Simulation summary

1. 4H-SiC:B (P63mc, 1.56% of Si sites, [B] = 7.6×10²⁰ cm⁻³), ordered neutral h-site dopants, 4 C neighbors, undoped-host lattice (r2SCAN), site sym. 3m, w/o SOC: HSE06 on r2SCAN geometries (remark: this method missed its lab check; another form is close in energy, and other methods may prefer it) optical effective mass along c (undoped host with as many holes in rigid bands) 1.01 m_e, optical effective mass perpendicular to c (undoped host with as many holes in rigid bands) 1.08 m_e